DFT results

When the (110) surface of HfZr4Zn5 (P4/mmm) (7.0 Å film) is calculated with optB88-vdW, the WF is 4.34 eV.

We ran HSE12 on the (101) Ni₅Cr surface (No. 123) (thickness t = 9.5 Å) (remark: doubtful) and found that its WF is 4.22 eV.

We ran PBEsol on Co₆Fe₃Mn₂Ge (No. 71) and found that its calculated E_g is 0.00 eV.

When Ga5P3As2 (Imm2) is calculated with rSCAN, the harmonic mean of the directional hole effective masses is 0.205 m_e.

When Hf8InGaC4Te2 (Imm2) is calculated with MACE-MPA-0 (machine-learned potential), the mean atomic volume is 17.3 A^3/atom.

We ran PBEsol on the (001) Ag₂GeS₃ surface (No. 14) (thickness t = 11.7 Å) and found that its ionization potential (IP) is 5.48 eV.

We ran r2SCAN+SOC on the point defect Au_Cu[0] in Cu₂Au₁₀Ca (No. 2) (26-atom simulation cell) and found that its electronic density of states near the Fermi level (within about 0.4 eV) is 0.271 states/eV per atom.

We ran r2SCAN+D3(BJ)-ATM on CdHg5STe5 (Cm) and found that its calculated HOMO-LUMO energy gap ΔE_HL is 0.000 eV.